Computed values

HSE06-D3(BJ)//r²SCAN+rVV10 run on otherwise clean Ge(001)-2×1, with one C atom as the first atom's partner in its dimer, reaction H* + H* → H2(g) (recombinative desorption) at neighbouring atoms of two dimers in one row (Ge-H and Ge-H), 2.56 nm² cell (remark: r2SCAN+rVV10 missed its lab check on barriers; a spin crossing wasn't calculated; a structure isn't fully relaxed; its electronic state is in doubt) finished: backward barrier from the adsorbed products = 0.51 eV
r2SCAN meta-GGA run on Al at the Σ13 (510)[001] symmetric tilt grain boundary in fcc Cu, one solute atom per 0.98 nm² (remark: only its sign was checked against measurements) finished: ΔW_sep per solute atom (Rice-Wang), as-cleaved solute site, negative for embrittlement = 0.12 eV, W_sep(segregated) − W_sep(clean), as-cleaved solute position = 0.02 J/m2